When a Si dangling bond (backed by three N) with added H near the interface of Si3N4 on GaN(1-100) (4.5 Å into the amorphous Si3N4 from interface 1) is calculated with TASK (remark: one site in one model; one charge is only metastable; the glass itself may hold the carrier; a lower structure may be missing; the same calculation in HSE06 missed its lab check), the transition level above valence band of GaN (+1/0) is 0.50 eV.